Calculated properties

r2SCAN+rVV10 gives a gain peak (mostly the antisymmetric C-H stretch of CH3 bonded to N; the highest in wavenumber of 3 such) in the infrared difference spectrum (after less before, reacting groups only, field normal to the surface, 20 cm-1 line width) of the step O-H* + HfCp(NMe2)3 → O-Hf(NMe2)3* + CpH on α-cristobalite SiO2(101) with 4.9 single silanols per nm² (1.6 nm² cell) (remark: such values missed their lab check in r2SCAN+rVV10; the product may have lower forms) a harmonic wavenumber of 3078 cm-1.